Simulation summary

We ran GGA-PBEsol on MgZn$_2$O$_3$ [I$\bar{4}$m2, no. 119] (remark: without LO-TO splitting) and found that its ω$_{max}$(Γ) is 579 cm^-1.
We ran r2SCAN+rVV10 on Ba$_2$VO$_3$H [Immm, no. 71] (under 12 GPa pressure) (remark: doubtful: the result may have an error that comes from the set-up or the analysis) and found that its largest atomic spin magnetic moment is 1.391 μ_B.